Computed values

- Fe4PtPd intermetallic in F-43m, cubic, +2% [001] uniaxial strain, lateral dimensions fixed: PBEsol+DMFT largest long-lived d-shell local moment in the paramagnetic state 2.067 μ_B, maximum equal-time d-shell moment 2.494 μ_B
- Sc3RhPd2Ga3 intermetallic in P-62m, hexagonal: PBEsol+DMFT largest long-lived d-shell local moment in the paramagnetic state 0.037 μ_B, maximum equal-time d-shell moment 1.180 μ_B, mass enhancement factor 1.012